Calculated properties

At the r²SCAN level, monoclinic AsBiIr (#14) shows an Ir 5d electron count per atom (filled states) of 8.0, a centre of gravity of the occupied Ir 5d states with respect to the top of the valence band of -3.14 eV, a Bi 6s electron count per atom (filled states) of 1.8, a centre of gravity of the occupied Bi 6s states with respect to the top of the valence band of -11.06 eV, a Bi 6p electron count per atom (filled states) of 3.1 and a centre of gravity of the occupied Bi 6p states with respect to the top of the valence band of -3.24 eV.
According to r2SCAN+U shifted to the HSE06 gap, orthorhombic NiO6V2 (#38) has a RI (long-wavelength limit) of 2.04, an optical permittivity ε_opt of 4.15, a refractive index n (λ = 589 nm) of 2.12, a zero-frequency electronic birefringence Δn(0) of 0.134, a birefringence at 589 nm of 0.132 and an Abbe's number of 17.